Y<sub>3</sub>Ga<sub>11</sub> (space group Immm, #71) | r2SCAN | highest zone-centre vibrational wavenumber excluding the longitudinal-optical (LO) shift 236 cm⁻¹ | wavenumber of the softest optical phonon 28 cm⁻¹ | Y vibrational wavenumber (in phase with its own images) 120.1 cm⁻¹